We ran r2SCAN+rVV10 on Dy4BIBr4 (#12) and found that its heat of formation is -1.6 eV per atom. When NiCuAsS2 (#36) is calculated with r²SCAN, the heat of formation is -0.4 eV per atom. When GaZn3Mn2 (#12) is calculated with r²SCAN, the heat of formation is -0.1 eV per atom. We ran r²SCAN on AuBiGd2O6 (#2) and found that its heat of formation is -2.3 eV per atom. When AgPt8Fe2 (#12) is calculated with r²SCAN, the heat of formation is -0.2 eV per atom. When Ag4K2Se3 (#12) is calculated with r²SCAN, the heat of formation is -0.6 eV per atom. When RbAlW2O8 (P-3m1) is calculated with r²SCAN, the heat of formation is -2.6 eV per atom. When ZnRhFeNb (#216) is calculated with r²SCAN, the heat of formation is -0.2 eV per atom. When K3ScNp2O9 (P-3m1) is calculated with r²SCAN, the heat of formation is -3.0 eV per atom. When Ca3Rh2Zn3 (Cmcm) is calculated with r²SCAN, the heat of formation is -0.4 eV per atom. When C7H24NNaO5S2 (#2) is calculated with r2SCAN+rVV10, the heat of formation is -0.5 eV per atom. When Co6MgGe6 (#71) is calculated with r²SCAN, the heat of formation is -0.1 eV per atom. When YbAgK2Cl6 (#166) is calculated with r2SCAN+rVV10, the heat of formation is -2.0 eV per atom. We ran r2SCAN+rVV10 on MnZnTeSe (#160) and found that its heat of formation is -0.7 eV per atom. When MoPuPaO6 (#163) is calculated with r²SCAN, the heat of formation is -3.1 eV per atom. When PbInSr2P (#11) is calculated with r2SCAN+rVV10, the heat of formation is -0.8 eV per atom. We ran r²SCAN on Mg8In5Sn (I-4) and found that its heat of formation is -0.1 eV per atom. When Pd5Mn4Mg (#47) is calculated with r²SCAN, the heat of formation is -0.6 eV per atom. We ran r²SCAN on In5HfY4 (#123) and found that its heat of formation is -0.5 eV per atom. When Tl3BaMn2F9 (P-3m1) is calculated with r2SCAN+U, the heat of formation is -2.8 eV per atom. We ran r²SCAN on Cu2YLaO2S2 (#99) and found that its heat of formation is -2.2 eV per atom. When ZnAgPd14 (#38) is calculated with r²SCAN, the heat of formation is -0.1 eV per atom. We ran r2SCAN+rVV10 on CaKP (#129) and found that its heat of formation is -1.0 eV per atom. We ran r²SCAN on Pb2Sb2O7 (Ima2) and found that its heat of formation is -1.5 eV per atom.